First-principles data

Task: estimate the DFT-r2SCAN result for lanthanum gallium silicide (La2GaSi2) in Immm.
Answer: volume 23.8 Å³ per atom

Task: estimate the DFT-PBE result for the Pd-Pt-Al compound PdPt3Al2 in P2_1/m (NSP calculation).
Answer: energy of formation -0.85 eV per atom

Q: What does r2SCAN+D4 give for Bi2GeTe4 in R-3m?
A: The net moment is 0.00 μB per atom.

Q: What does DFT-r2SCAN give for barium nickel arsenide (BaNiAs2) in Cmcm?
A: The density is 5.36 g/cm³, the energy above competing phases is 18 meV/atom and the cohesive energy is 3.93 eV/atom.

Task: estimate the r2SCAN+rVV10 result for actinium zinc silicide (AcZn2Si2) in I4/mmm.
Answer: shear modulus 36 GPa and Young's modulus 95 GPa

Q: What does DFT-r2SCAN give for LuFeCo in Imma?
A: The largest atomic moment is 2.66 μB, the magnetisation is 0.82 T, the size of the spin polarisation at Fermi level is 33 % and the lead of parallel spins over the best other order is 136 meV per magnetic atom.

Q: What does r2SCAN+U give for CrNbO4 in Cmmm?
A: The net moment is 0.00 μB per atom.

Q: What does r2SCAN+rVV10 give for Cs2Nb3O5F7 in C2/c?
A: The net moment is 0.00 μB per atom.

Q: What does DFT-r2SCAN give for the Co-Ir-Pt compound Co6IrPt in Fm-3m?
A: The largest atomic moment is 2.13 μB, the magnetisation is 1.61 T, the size of the spin polarisation at Fermi level is 65 % and the lead of parallel spins over the best other order is 145 meV per magnetic atom.

Q: What does DFT-r2SCAN give for sodium iridium telluride (NaIrTe4) in P2_1/c?
A: The net moment is 0.00 μB per atom.

Task: estimate the r2SCAN+U, with Sm³⁺ and U = 5 eV result for Sm3PbC in Pm-3m (U: 5, valence: 3).
Answer: position of the highest filled 4f level by r2SCAN+U -5.5 eV and position of the lowest empty 4f level by r2SCAN+U 0.2 eV

Q: What does DFT-HSE06 give for silver copper iodide (Ag3CuI4) in P-43m?
A: The net moment is 0.00 μB per atom.